gaseous Hf(NCO)2 (name: bis(isocyanato)hafnium) was studied in r²SCAN-D4//ωB97X-D3(BJ) (remark: not checked against measurements), where its vertical ionization energy equals 7.55 eV, its adiabatic ionization potential equals 6.87 eV, its electron affinity (vertical) equals 1.11 eV, its electron affinity (adiabatic) equals 1.22 eV and its anion vertical electron detachment energy (VEDE) equals 1.50 eV.
Within detailed balance with unit sticking on RPBE//rev-vdW-DF2, the HCN adsorbate on W(110) (remark: the same calculation in rev-vdW-DF2 missed its lab check on binding energies) is found to have a log10 of the desorption rate constant in s⁻¹ at 200 °C of -12.9, a log10 of the desorption rate constant in s⁻¹ at 300 °C of -7.7 and a log10 of the desorption rate constant in s⁻¹ at 400 °C of -4.0.
Within r²SCAN+rVV10, butanethiol adsorbed on AlN(0001) with 3/4 ML NH2 and 1/4 ML NH3 on the top-layer Al atoms (1.00 nm² supercell) (remark: the polar slab has an unscreened field) is found to have a d_min(H_molecule–N_surface) of 2.36 Å and an adsorbate net charge from Bader analysis of -0.02 e.
gaseous B(CF3)2 (name: bis(trifluoromethyl)boron) was studied in binary-encounter-Bethe (BEB) theory on Hartree-Fock orbitals with an ωB97M-V threshold (remark: not checked against measurements), where its σ_max (total electron-impact ionization) equals 9.61 Å² and its electron energy at the ionization cross section maximum equals 120 eV.
Within harmonic transition-state theory on rev-vdW-DF2, the reaction Cu(P(CH3)3)(acac)* → Cu(P(CH3)3)* + acac* on Al-terminated θ-CuAl2(001) (acac: acetylacetonate) (remark: this method missed its lab check on barriers; a bond is so stretched that an adsorbate may be little more than its pieces; the barrier may be too low, as DFT didn't follow the whole path) is found to have a log10 kf(200 °C) in s⁻¹ of 10.7, a log10 kf(300 °C) in s⁻¹ of 11.0 and a log10 kf(400 °C) in s⁻¹ of 11.3.
Within DD-PBE0 on HSE06 geometries, a substitutional carbon impurity at the silicon site complexed with a silicon vacancy defect in zinc-blende Si0.5Ge0.5 (F-43m) (an ordered alloy, charge -1, spin 1/2, about Cs symmetry, nucleus: Si with 4 Ge at 2.40 to 2.41 Å, 2.41 Å from the atom with the most spin, mean of 2 alike) (remark: the ground state is unsure; may be spin-contaminated; the isotropic part lacks core polarization) is found to have an isotropic part of the ²⁹Si hyperfine tensor of -19.7 MHz and an anisotropic ²⁹Si hyperfine constant b (A∥ = a + 2b) of -5.74 MHz.
Within ωB97M-V/SMD//B3LYP-D4, the oxidation of the Ge–H bond in the Ge cluster model GeH(GeH3)F-H by peracetic acid in aqueous solution (microsolvated by 3 additional H2O, c(etchant) = 1 mol/L, oxidation in multiple steps) (remark: this method missed its lab check; no saddle was found, so a constrained structure stands in for it) is found to have an activation free energy from the separated reactants to the first transition state (Ge–O bond formation) at 25 °C of 29.6 kJ mol⁻¹.
Within r²SCAN+SOC + Boltzmann transport with a constant mean free path, Sc4Ir7Ge6 (Im-3m) (r²SCAN geometry) (remark: not checked against measurements) is found to have an orbital MR (B ⊥ I, Bλ = 100 T nm, three-axis average) of 0.51 %, an orbital MR (B ⊥ I, Bλ = 1000 T nm, three-axis average) of 21 %, a relative resistivity change from orbital motion in a longitudinal magnetic field, averaged over three axes at Bℓ = 100 T nm of 0.33 % and a relative resistivity change from orbital motion in a longitudinal magnetic field, averaged over three axes at Bℓ = 1000 T nm of 10 %.
Within PBEsol, B substituting for Si at the metastable form of the coincidence interface of tetragonal MoSi2(110) with O-terminated α-quartz SiO2(0001) (one solute atom per 1.59 nm², matched at 9:7 surface cells, rotated by 19°, SiO2 strained by 4.4% and 4%) (remark: not checked against measurements; an idealized interface, with no sites tried inside the SiO2; the partner has distorted; the clean interface may be only metastable; the solute relaxes over 1 Å off that site) is found to have a min E_seg vs. substitutional solute in bulk MoSi2 (E_seg < 0: segregation favored) of -1.17 eV.
Ru on W's site in WC (P-6m2) was studied in r2SCAN (remark: not checked against measurements), where its heat of solution of ruthenium (references: bulk Ru and bulk W) equals 1.16 eV.
a neutral Br atom interacting with a neutral Tl atom in vacuum (head-on impact, CM-frame energies, lowest electronic state obtained) was studied in scalar-relativistic ωB97M-V (remark: not checked against measurements; lacks spin-orbit coupling, which matters here), where its closest-approach distance at 1 eV equals 1.946 Å, its closest-approach distance at 3 eV equals 1.870 Å, its closest-approach distance at 10 eV equals 1.705 Å, its closest-approach distance at 30 eV equals 1.482 Å and its closest-approach distance at 100 eV equals 1.202 Å.
Within rev-vdW-DF2, ethylcyclopentadienyl adsorbates on rhodium (211) (surface cell area 1.78 nm²) (remark: not checked against measurements) is found to have a mean reaction energy per adsorbate for forming the adlayer from CH4(g) and H2(g), at 0.6 nm⁻² of 4.42 eV, a mean reaction energy per adsorbate for forming the adlayer from CH4(g) and H2(g), at 1.1 nm⁻² of 4.44 eV, a mean reaction energy per adsorbate for forming the adlayer from CH4(g) and H2(g), at 1.7 nm⁻² of 4.52 eV, a mean reaction energy per adsorbate for forming the adlayer from CH4(g) and H2(g), at 2.2 nm⁻² of 4.58 eV, a mean reaction energy per adsorbate for forming the adlayer from CH4(g) and H2(g), at 2.8 nm⁻² of 4.96 eV and a mean reaction energy per adsorbate for forming the adlayer from CH4(g) and H2(g), at 3.4 nm⁻² of 5.36 eV.
Within HISS, an arsenic vacancy defect in GaAs (N↑ − N↓ equivalent to 1 μB at q = 0 and 0 μB at q = -1) (remark: one charge is never the lowest (negative U); this method missed its lab check) is found to have a transition level ε(−/0) measured from the VBM of 0.97 eV and a transition level ε(−/0) measured down from the CBM of 0.74 eV.
Within r²SCAN+rVV10, the band of the Hf-O stretch of OH bonded to Hf (mixed with the motion of the slab's own bonds; the highest in wavenumber of 3 such; one mode per cell) at the reacting site before the step Hf-O-H* + ZrCl4 → Hf-O-ZrCl3* + HCl (earlier: HfCl4 binds at O-H and loses Cl as HCl, then H2O replaces the grafted group's Cl with OH, releasing HCl (three times)) on α-cristobalite SiO2(101) slab bearing 4.9 single silanols (≡Si-OH) per square nanometer of surface (cell area 1.6 nm²) (remark: such values missed their lab check in r2SCAN+rVV10; less sure, as it couples to atoms that were held) is found to have a harmonic normal-mode frequency of 701 cm^-1 and a harmonic band position after H → D exchange of 682 cm^-1.
pseudomorphic Os on Cu(100) was studied in r²SCAN+rVV10 (remark: this method missed its lab check on wetting), where its energy per atom to add ML 1, referenced to strain-free bulk metal (negative if wetting) equals 1.43 eV, its layer 2 addition energy per atom, relative to the equilibrium bulk metal equals 0.83 eV, its layer 3 addition energy per atom, relative to the equilibrium bulk metal equals 0.59 eV, its first-monolayer wetting energy per unit area relative to the bulk metal (negative = wetting) equals 3.63 J/m^2, its Eb per atom at 1 ML vs. free atoms (positive = bound) equals 7.13 eV and its first-monolayer subsurface energy relative to the surface overlayer, per atom (negative if burial is favoured) equals -0.28 eV.
the elementary step SiBrCl3* + * → SiCl3* + Br* on C54-TiSi2(111) with Si termination was studied in rev-vdW-DF2 (remark: this method missed its lab check), where its energy barrier for the surface reaction from the adsorbed initial state equals 0.44 eV and its transition-state energy relative to the gas-phase reactant equals 0.03 eV.
atomic H adsorbed on Si-terminated ZrSi2(021) (axes c < a < b) was studied in RPBE//rev-vdW-DF2 (remark: the same calculation in rev-vdW-DF2 missed its lab check), where its formation energy E_f with respect to gaseous H2 equals -0.43 eV.
Within r²SCAN-D4//rev-vdW-DF2, solid W(C6H5O)6 (C6H5O has SMILES [O-]c1ccccc1) (molecular solid, space group: P21/c, formula units per primitive cell: 4) (remark: the same calculation in rev-vdW-DF2 missed its lab check on differences between like compounds) is found to have an E_sub (no ZPE or thermal corrections) of 198.2 kJ mol⁻¹, a ΔH_sub(298 K) estimated as ΔE_static − 2RT of 193.3 kJ mol⁻¹ and a D4 London dispersion contribution to the sublimation energy (no vibrations) of 137.5 kJ mol⁻¹.
Within r2SCAN, Rh on Al's site in alpha-Al2O3 (R-3c) (neutral) is found to have an on-site IFC of Rh (softest axis) of 39.6 eV/Å², a middle eigenvalue of the on-site force-constant matrix of Rh of 42.4 eV/Å² and a maximum principal value of the onsite force-constant tensor Φii of the rhodium atom of 42.4 eV/Å².
Within r²SCAN+SOC + Boltzmann transport with a constant mean free path, SrNi4Sn2 (I4/mcm) (r²SCAN geometry) (remark: the same calculation in r2SCAN missed its lab check) is found to have an ordinary Hall coefficient for B ∥ a and ωcτ ≪ 1 at 295 K (RH < 0 for electrons) of 0.040 ×10⁻¹⁰ m³/C, an ordinary weak-field Hall coefficient at 295 K with the field along the c axis (negative for electron-like carriers) of -2.21 ×10⁻¹⁰ m³/C and an orientationally averaged weak-field ordinary Hall coefficient at 295 K of -0.712 ×10⁻¹⁰ m³/C.
Within LDA, Sc-P co-doped m-HfO2 (P21/c), 9.38 cat% Sc and 9.38 cat% P (relaxed lattice parameters and positions (zero stress), one Hf26Sc3P3O64 SQS, no configurational averaging) (remark: not checked against measurements) is found to have a direction-averaged optical permittivity of 4.81.
Within r²SCAN+rVV10, a polar o-phase (Pca21) ZrO2 (100) film with 2 layers of metal ions and vacuum on both sides (bare slab, polar direction along c) (remark: not checked against measurements; the film left that phase as it relaxed, and what it became depends on the search) is found to have a cation interlayer distance d_1,2, counted from the surface and averaged over the two sides of the slab of 2.673 Å.
tetragonal (P42/nmc) Hf0.5Zr0.5O2 with Ti on 18.8% of the cation sites (stress-free, one quasi-random Hf13Zr13Ti6O64 cell) was studied in r²SCAN+rVV10 (remark: the tetragonal cell is distorted, and is tetragonal only on average), where its effective coordination number of titanium equals 5.0, its mean bond length at Ti sites equals 1.933 Å, its effective coordination number of hafnium equals 6.3, its mean bond length at Hf sites equals 2.114 Å, its effective coordination number of zirconium equals 6.4 and its mean bond length at Zr sites equals 2.133 Å.
Within r²SCAN+rVV10, sphalerite-structure GaN:Y (25 at.% of cations) (relaxed lattice parameters and positions (zero stress), one Ga36Y12N48 SQS, no configurational averaging) (remark: not checked against measurements) is found to have a unit-cell edge length a of 4.675 Å.
W(CH3)6* → W(CH2)(CH3)5* + H* on the Si-terminated tetragonal WSi2(112) surface was studied in harmonic transition-state theory on RPBE//rev-vdW-DF2 (remark: only an estimate, as no saddle converged), where its log₁₀(k_−1/s⁻¹), reverse step, per site with θ = 1 for each reacting adsorbate, T = 300 °C equals -4.7 and its log10 of the reactive uptake coefficient per gas-surface collision at T = 300 °C equals -17.2.
Within r²SCAN+rVV10, a substitutional molybdenum impurity at the tungsten site in 2H-WS2 (P63/mmc) is found to have a QTAIM charge of the Mo atom with the defect in the 0 charge state of 1.30 e.
The reaction O-H* + RuO4 → O* and (RuO4·H)* on Cu2O(100) surface bearing 5.6 bridging OH groups per nm², representing the native oxide of copper (1.43 nm² supercell) was studied in rev-vdW-DF2//r²SCAN+rVV10 (remark: r2SCAN+rVV10 missed its lab check on barriers), where its saddle-point energy relative to the isolated reactants equals -0.87 eV.
Within r²SCAN-D4/SMD//B3LYP-D4 with 12 explicit outer waters, the dissociation of aqueous [Mn(H2O)6]²⁺ into [Mn(OH)(H2O)5]⁺ and H⁺ (remark: the same calculation in ωB97M-V/SMD missed its lab check; the method's mean absolute error on like measurements is 2.6 log units) is found to have an acidity constant pK_a at 25 °C of 5.0.
Within r²SCAN+rVV10//rev-vdW-DF2, *HCOOH → *HCOO + *H on Mo(110) predosed with bromine to 5.3 atoms nm⁻² (surface cell area 1.12 nm²) (remark: the same calculation in rev-vdW-DF2 missed its lab check on clean surfaces' barriers; the layer rearranges into a higher form than its reference, and a lower one may exist) is found to have an energy barrier for the surface reaction from the adsorbed initial state of 0.59 eV, a reverse activation energy relative to the separately adsorbed products of 1.71 eV and a change in transition-state energy from the clean surface, with both energies relative to the gas of 0.62 eV.
Within PBEsol ΔSCF on r²SCAN+rVV10 geometries, a Cl atom (in Cl2HHfO; bonded to Hf; one of 2 alike) of the adsorbed product of the step O-HfCl3* + H2O → O-HfCl2(OH)* + HCl (earlier: HfCl4 binds at O-H and loses Cl as HCl) on amorphous HfO2 with a surface OH density of 6.7 nm⁻² (adsorption density 0.84 nm⁻²) (remark: its lab check passed, but had no case like this; one small patch, and a learned potential made the glass; the product may have lower forms) is found to have a Cl 2p3/2 binding energy (referenced to the vacuum level of the adsorbate-free surface, calibrated to one measured line) of 203.32 eV.
A substitutional tantalum impurity at the yttrium site in YAG (Y3Al5O12) (Ia-3d) was studied in HSE06, where its nearest-neighbor Ta-O distance (charge state +2) equals 2.08 Å, its displacement of Ta from the lattice site in charge state +2 equals 0.01 Å, its nearest-neighbor Ta-O distance (charge state +1) equals 2.16 Å, its displacement of Ta from the lattice site in charge state +1 equals 0.00 Å, its nearest-neighbor Ta-O distance (charge state 0) equals 2.26 Å and its displacement of Ta from the lattice site in charge state 0 equals 0.00 Å.
β-Ga2O3 (C2/m) with substitutional S_O at a concentration of 1.6×10²¹ cm⁻³ (2.78% of O sites) (periodic array of neutral dopants, site beside 3 Ga (1 of them tetrahedral), at the undoped r2SCAN lattice, no spin-orbit coupling) was studied in r2SCAN (remark: not checked against measurements; the valence band edge is ill-defined), where its change in energy with doping of the lowest level arising from valence band edge splitting equals -0.153 eV, its spectral weight carried by the lowest component of the split valence band maximum equals 55 %, its Ev(doped) − Ev(undoped) for the second-lowest sublevel of the split edge equals 0.148 eV, its SW of the 2nd-lowest VBM sublevel equals 8 %, its shift on doping of the third-lowest level into which the valence band edge splits equals 0.465 eV and its spectral weight of the third-lowest level into which the valence band edge splits equals 27 %.